DFT results

According to r2SCAN, ScAgSeS (Cm) has a maximum phonon frequency of 344 1/cm, a frequency of the highest longitudinal optical (LO) mode at the Γ point of 344 1/cm, an arithmetic mean of the phonon frequencies of 156 1/cm, a Θ<sub>D</sub> from the first moment of the phonon DOS of 299 K, a largest gap in the phonon spectrum of 0 1/cm and a zero-point energy (ZPE) of 29.0 meV atom⁻¹.
According to r2SCAN, La3Sc5O12 (Ia-3d) (at 600 K) has a κ<sub>lat</sub> of 2.3 W/m-K, a phonon thermal conductivity of the isotopically pure crystal of 2.3 W/m-K, a κ<sub>lat</sub> (grain size 100 nm) of 1.9 W/m-K, a lattice contribution to the thermal diffusivity of 0.85 mm²/s, a C<sub>V</sub> of 2.73 MJ/(m³ K) and a heat-capacity-weighted phonon–phonon linewidth in per cent of frequency of 5.3.